Simulation summary

1. Ba2AgAu6Bi (space group C2/m): DFT-r2SCAN η<sub>Q</sub>(Ba) 0.19
2. Pt<sub>3</sub>Rh<sub>2</sub>V (space group Fddd): DFT-r2SCAN η<sub>Q</sub>(V) 0.20, η<sub>Q</sub>(Rh) 0.22
3. PtNi<sub>3</sub>Co<sub>3</sub> (space group P6<sub>3</sub>/m): DFT-r2SCAN η<sub>Q</sub>(Ni) 0.24
4. CuIr<sub>3</sub> (space group C2/m): DFT-r2SCAN η<sub>Q</sub>(Cu) 0.01
5. Y2Rh3IrP4 (space group P-4m2): DFT-r2SCAN η<sub>Q</sub>(Y) 0.10, EFG V<sub>zz</sub> (Ir) -18.5 ×10²¹ V/m², η<sub>Q</sub>(Ir) 0.00, magnitude of e²qQ/h at the Ir site 364 MHz, highest-frequency Ir NQR line 182 MHz
6. InHgLiF<sub>6</sub> (space group P4<sub>2</sub>nm): DFT-r2SCAN η<sub>Q</sub>(Li) 0.29, EFG V<sub>zz</sub> (Hg) 12.4 ×10²¹ V/m², η<sub>Q</sub>(Hg) 0.25
7. Ba6AgP (space group P-31c): DFT-r2SCAN η<sub>Q</sub>(Ba) 0.22, EFG V<sub>zz</sub> (Ag) 0.02 ×10²¹ V/m², EFG V<sub>zz</sub> (P) -0.45 ×10²¹ V/m²
8. La2RuPt3Ga4 (space group P-4m2): DFT-r2SCAN η<sub>Q</sub>(La) 0.15